First-principles data

tetragonal Sc5Rh4Au (space group P4/mmm, no. 123)
functional: r²SCAN
remark: metallic, and in good metals electrons carry most of the heat
ratio of bulk to shear moduli (K/G): 2.52
longitudinal wave velocity: 5.17 km s⁻¹
vt: 2.64 km s⁻¹
average acoustic velocity: 2.95 km s⁻¹
Debye temperature (ΘD): 341 K
κph,min: 0.87 W m⁻¹ K⁻¹

triclinic C24H18CuN8O2 (space group P-1, no. 2)
functional: r2SCAN+rVV10
ratio of bulk to shear moduli (K/G): 2.21
longitudinal wave velocity: 4.01 km s⁻¹
vt: 2.13 km s⁻¹
average acoustic velocity: 2.38 km s⁻¹
Debye temperature (ΘD): 336 K
κph,min: 1.0 W m⁻¹ K⁻¹

NiMn2N2 (space group I4/mmm)
functional: r²SCAN
remark: metallic, and in good metals electrons carry most of the heat
ratio of bulk to shear moduli (K/G): 1.71
longitudinal wave velocity: 6.88 km s⁻¹
vt: 3.94 km s⁻¹
average acoustic velocity: 4.38 km s⁻¹
Debye temperature (ΘD): 611 K
κph,min: 1.8 W m⁻¹ K⁻¹

monoclinic LaScFe2Ge2C (space group Cm, no. 8)
functional: r²SCAN
remark: metallic, and in good metals electrons carry most of the heat
ratio of bulk to shear moduli (K/G): 1.92
longitudinal wave velocity: 5.06 km s⁻¹
vt: 2.80 km s⁻¹
average acoustic velocity: 3.12 km s⁻¹
Debye temperature (ΘD): 362 K
κph,min: 0.90 W m⁻¹ K⁻¹

rhombohedral NiIn2TiO6 (space group R3, no. 146)
functional: r2SCAN+U
ratio of bulk to shear moduli (K/G): 2.36
longitudinal wave velocity: 6.62 km s⁻¹
vt: 3.44 km s⁻¹
average acoustic velocity: 3.86 km s⁻¹
Debye temperature (ΘD): 511 K
κph,min: 1.5 W m⁻¹ K⁻¹

Ta4VB6 (space group Cmmm)
functional: r²SCAN
remark: metallic, and in good metals electrons carry most of the heat
ratio of bulk to shear moduli (K/G): 1.32
longitudinal wave velocity: 6.97 km s⁻¹
vt: 4.28 km s⁻¹
average acoustic velocity: 4.72 km s⁻¹
Debye temperature (ΘD): 645 K
κph,min: 1.8 W m⁻¹ K⁻¹

orthorhombic Ca3MgPd2 (space group Immm, no. 71)
functional: r²SCAN
remark: metallic, and in good metals electrons carry most of the heat
ratio of bulk to shear moduli (K/G): 2.28
longitudinal wave velocity: 4.18 km s⁻¹
vt: 2.20 km s⁻¹
average acoustic velocity: 2.46 km s⁻¹
Debye temperature (ΘD): 250 K
κph,min: 0.56 W m⁻¹ K⁻¹

Y6Mg5Al (space group Cmmm)
functional: r²SCAN
remark: metallic, and in good metals electrons carry most of the heat
ratio of bulk to shear moduli (K/G): 1.56
longitudinal wave velocity: 5.00 km s⁻¹
vt: 2.94 km s⁻¹
average acoustic velocity: 3.26 km s⁻¹
Debye temperature (ΘD): 324 K
κph,min: 0.67 W m⁻¹ K⁻¹

tetragonal Pt5AuP (space group P4/mmm, no. 123)
functional: r²SCAN
remark: metallic, and in good metals electrons carry most of the heat
ratio of bulk to shear moduli (K/G): 4.48
longitudinal wave velocity: 4.04 km s⁻¹
vt: 1.68 km s⁻¹
average acoustic velocity: 1.90 km s⁻¹
Debye temperature (ΘD): 226 K
κph,min: 0.66 W m⁻¹ K⁻¹

tetragonal Sr4SnSe5 (space group I4, no. 79)
functional: r2SCAN+rVV10
ratio of bulk to shear moduli (K/G): 1.62
longitudinal wave velocity: 4.14 km s⁻¹
vt: 2.41 km s⁻¹
average acoustic velocity: 2.67 km s⁻¹
Debye temperature (ΘD): 256 K
κph,min: 0.52 W m⁻¹ K⁻¹

hexagonal Y5Sn3Se (space group P63/mcm, no. 193)
functional: r²SCAN
remark: metallic, and in good metals electrons carry most of the heat
ratio of bulk to shear moduli (K/G): 1.42
longitudinal wave velocity: 4.75 km s⁻¹
vt: 2.87 km s⁻¹
average acoustic velocity: 3.17 km s⁻¹
Debye temperature (ΘD): 315 K
κph,min: 0.65 W m⁻¹ K⁻¹

orthorhombic LaAgSe2 (space group P212121, no. 19)
functional: r2SCAN+rVV10
ratio of bulk to shear moduli (K/G): 2.57
longitudinal wave velocity: 3.52 km s⁻¹
vt: 1.78 km s⁻¹
average acoustic velocity: 2.00 km s⁻¹
Debye temperature (ΘD): 198 K
κph,min: 0.44 W m⁻¹ K⁻¹

V2RhPd (space group P4/mmm)
functional: r²SCAN
remark: metallic, and in good metals electrons carry most of the heat
ratio of bulk to shear moduli (K/G): 2.00
longitudinal wave velocity: 5.90 km s⁻¹
vt: 3.23 km s⁻¹
average acoustic velocity: 3.60 km s⁻¹
Debye temperature (ΘD): 447 K
κph,min: 1.2 W m⁻¹ K⁻¹

hexagonal Cs4K2SbAs (space group P-6m2, no. 187)
functional: r2SCAN+rVV10
ratio of bulk to shear moduli (K/G): 1.91
longitudinal wave velocity: 2.43 km s⁻¹
vt: 1.35 km s⁻¹
average acoustic velocity: 1.50 km s⁻¹
Debye temperature (ΘD): 125 K
κph,min: 0.22 W m⁻¹ K⁻¹

monoclinic AcBrCl2 (space group Pm, no. 6)
functional: r2SCAN+rVV10
ratio of bulk to shear moduli (K/G): 1.93
longitudinal wave velocity: 3.22 km s⁻¹
vt: 1.78 km s⁻¹
average acoustic velocity: 1.99 km s⁻¹
Debye temperature (ΘD): 190 K
κph,min: 0.39 W m⁻¹ K⁻¹

orthorhombic Na2NiVF7 (space group Imma, no. 74)
functional: r2SCAN+U
ratio of bulk to shear moduli (K/G): 1.86
longitudinal wave velocity: 5.68 km s⁻¹
vt: 3.18 km s⁻¹
average acoustic velocity: 3.54 km s⁻¹
Debye temperature (ΘD): 454 K
κph,min: 1.2 W m⁻¹ K⁻¹

triclinic C20H20Cl2MnN4O2 (space group P-1, no. 2)
functional: r2SCAN+rVV10
ratio of bulk to shear moduli (K/G): 2.86
longitudinal wave velocity: 3.82 km s⁻¹
vt: 1.86 km s⁻¹
average acoustic velocity: 2.09 km s⁻¹
Debye temperature (ΘD): 292 K
κph,min: 0.92 W m⁻¹ K⁻¹

rhombohedral Ni3Au2In2 (space group R-3m, no. 166)
functional: r²SCAN
remark: metallic, and in good metals electrons carry most of the heat
ratio of bulk to shear moduli (K/G): 4.71
longitudinal wave velocity: 3.80 km s⁻¹
vt: 1.55 km s⁻¹
average acoustic velocity: 1.75 km s⁻¹
Debye temperature (ΘD): 208 K
κph,min: 0.61 W m⁻¹ K⁻¹

Zn2SnSe4 (space group I-42m)
functional: r2SCAN+rVV10
ratio of bulk to shear moduli (K/G): 1.75
longitudinal wave velocity: 3.65 km s⁻¹
vt: 2.08 km s⁻¹
average acoustic velocity: 2.31 km s⁻¹
Debye temperature (ΘD): 235 K
κph,min: 0.51 W m⁻¹ K⁻¹

BaMgSb2 (space group I4/mmm)
functional: r2SCAN+rVV10
remark: metallic, and in good metals electrons carry most of the heat
ratio of bulk to shear moduli (K/G): 1.36
longitudinal wave velocity: 3.82 km s⁻¹
vt: 2.33 km s⁻¹
average acoustic velocity: 2.57 km s⁻¹
Debye temperature (ΘD): 241 K
κph,min: 0.47 W m⁻¹ K⁻¹

monoclinic RbTlSe5 (space group Cm, no. 8)
functional: r2SCAN+rVV10
ratio of bulk to shear moduli (K/G): 2.22
longitudinal wave velocity: 2.66 km s⁻¹
vt: 1.41 km s⁻¹
average acoustic velocity: 1.58 km s⁻¹
Debye temperature (ΘD): 153 K
κph,min: 0.32 W m⁻¹ K⁻¹

triclinic C12H9ClN2O4 (space group P-1, no. 2)
functional: r2SCAN+rVV10
ratio of bulk to shear moduli (K/G): 2.78
longitudinal wave velocity: 3.69 km s⁻¹
vt: 1.82 km s⁻¹
average acoustic velocity: 2.04 km s⁻¹
Debye temperature (ΘD): 283 K
κph,min: 0.88 W m⁻¹ K⁻¹

tetragonal ScPt7P2 (space group I4/mmm, no. 139)
functional: r²SCAN
remark: metallic, and in good metals electrons carry most of the heat
ratio of bulk to shear moduli (K/G): 3.43
longitudinal wave velocity: 4.41 km s⁻¹
vt: 2.02 km s⁻¹
average acoustic velocity: 2.28 km s⁻¹
Debye temperature (ΘD): 272 K
κph,min: 0.76 W m⁻¹ K⁻¹

BaPdS2 (space group Cmcm)
functional: r2SCAN+rVV10
ratio of bulk to shear moduli (K/G): 2.19
longitudinal wave velocity: 3.94 km s⁻¹
vt: 2.10 km s⁻¹
average acoustic velocity: 2.34 km s⁻¹
Debye temperature (ΘD): 238 K
κph,min: 0.53 W m⁻¹ K⁻¹